compound; space group; case; method; result
sillimanite (Al2SiO5); -; -; r2SCAN; lattice thermal conductivity along the most conductive direction at room temperature (r2SCAN) 29.77 W m-1 K-1
triclinic Y2Mo3O12; P-1; temperature: 300; r2SCAN; "lattice thermal conductivity along the most conductive direction at room temperature (r2SCAN) 2.06 W m-1 K-1; Tr(κL)/3 of the isotopically pure material at room temperature (BTE, r2SCAN functional) 1.83 W m-1 K-1; four-phonon scattering rate of heat-carrying phonons normalized to their total rate at room temperature (Boltzmann equation, r2SCAN functional) 10.1 %; Λ50 at room temperature (phonon BTE, r2SCAN) 10.0 nm; aa component of the lattice thermal conductivity tensor at room temperature (BTE with r2SCAN force constants) 1.93 W m-1 K-1; phonon thermal conductivity along b at room temperature from r²SCAN Boltzmann transport calculations 1.97 W m-1 K-1"
trigonal BaMg2WN4; P3121; temperature: 300; r2SCAN; "lattice thermal conductivity along the most conductive direction at room temperature (r2SCAN) 8.16 W m-1 K-1; Tr(κL)/3 of the isotopically pure material at room temperature (BTE, r2SCAN functional) 8.01 W m-1 K-1; four-phonon scattering rate of heat-carrying phonons normalized to their total rate at room temperature (Boltzmann equation, r2SCAN functional) 2.5 %; Λ50 at room temperature (phonon BTE, r2SCAN) 104.0 nm; aa component of the lattice thermal conductivity tensor at room temperature (BTE with r2SCAN force constants) 7.84 W m-1 K-1; phonon thermal conductivity along b at room temperature from r²SCAN Boltzmann transport calculations 7.84 W m-1 K-1"
rhombohedral BaPbHf2(BO3)4; R-3c; -; r2SCAN; lattice thermal conductivity along the most conductive direction at room temperature (r2SCAN) 1.91 W m-1 K-1
triclinic Ba6Mg11F34; P-1; temperature: 300; r2SCAN; "lattice thermal conductivity along the most conductive direction at room temperature (r2SCAN) 1.94 W m-1 K-1; Tr(κL)/3 of the isotopically pure material at room temperature (BTE, r2SCAN functional) 1.77 W m-1 K-1; four-phonon scattering rate of heat-carrying phonons normalized to their total rate at room temperature (Boltzmann equation, r2SCAN functional) 9.1 %; Λ50 at room temperature (phonon BTE, r2SCAN) 25.3 nm; aa component of the lattice thermal conductivity tensor at room temperature (BTE with r2SCAN force constants) 1.81 W m-1 K-1; phonon thermal conductivity along b at room temperature from r²SCAN Boltzmann transport calculations 1.82 W m-1 K-1"
cubic Ba3HgAl2O5Te; P213; temperature: 300; r2SCAN; "lattice thermal conductivity along the most conductive direction at room temperature (r2SCAN) 1.16 W m-1 K-1; Tr(κL)/3 of the isotopically pure material at room temperature (BTE, r2SCAN functional) 1.17 W m-1 K-1; four-phonon scattering rate of heat-carrying phonons normalized to their total rate at room temperature (Boltzmann equation, r2SCAN functional) 5.0 %; Λ50 at room temperature (phonon BTE, r2SCAN) 44.1 nm; aa component of the lattice thermal conductivity tensor at room temperature (BTE with r2SCAN force constants) 1.16 W m-1 K-1; phonon thermal conductivity along b at room temperature from r²SCAN Boltzmann transport calculations 1.16 W m-1 K-1"
Pb3Ta4O13; R3m; temperature: 300; r2SCAN; "lattice thermal conductivity along the most conductive direction at room temperature (r2SCAN) 2.06 W m-1 K-1; Tr(κL)/3 of the isotopically pure material at room temperature (BTE, r2SCAN functional) 1.94 W m-1 K-1; four-phonon scattering rate of heat-carrying phonons normalized to their total rate at room temperature (Boltzmann equation, r2SCAN functional) 14.2 %; Λ50 at room temperature (phonon BTE, r2SCAN) 3.3 nm; aa component of the lattice thermal conductivity tensor at room temperature (BTE with r2SCAN force constants) 2.06 W m-1 K-1; phonon thermal conductivity along b at room temperature from r²SCAN Boltzmann transport calculations 2.06 W m-1 K-1"